DFT results

According to DFT (PBE), the neutral V$_{Zn}$ defect (site 2 of 2) in trigonal CdZnO$_2$ [P3m1] (32-atom cell, from the pure elements) has a formation energy of 5.03 eV.

At the DFT (PBE) level, the B$_{C}$ defect (site 5 of 7) in 21R-carborundum (4.76% B) (remark: doubtful) shows a net spin moment of the cell of 0.178 μB and a largest spin moment on one atom of 0.028 μB.

At the PBE+D3(BJ) level, the (010) surface of B5N2P3 [Imm2] (14.8 Å film) shows a work function of 5.15 eV.

At the rVV10 level, rhombohedral Ti$_4$PdPt$_3$Sn$_3$Si [R3m] (remark: doubtful: it includes the strain energy of another functional's geometry) shows a formation energy of -0.68 eV per atom.